Simulation summary

- Be2InF7 [P21]: r²SCAN+rVV10 hole effective mass in the heaviest direction 37.81 m_0, vertical energy spacing from the valence band edge to the next band below 0.08 eV, smallest vertical gap to the next band up among states near the conduction band edge 1.20 eV, minimum splitting between the top two valence bands near the VBM 0.00 eV, energy of the lowest opposite-spin conduction state above the conduction band minimum 0.00 eV, absolute VBM offset between spin channels 0.00 eV